Computed values

Within DD-PBE0 on HSE06 geometries, Lu on Hf's site next to Ti on Hf's site in monoclinic HfO2 (P21/c) (charge +1, spin 1, about C1 symmetry, nucleus: Lu with 7 O at 2.14 to 2.30 Å, part of the defect, 3.88 Å from the atom with the most spin) (remark: the isotropic part lacks core polarization) is found to have an isotropic ¹⁷⁵Lu hyperfine coupling a of -16.5 MHz and an axial ¹⁷⁵Lu hyperfine coupling b (A∥ = a + 2b) of -0.45 MHz.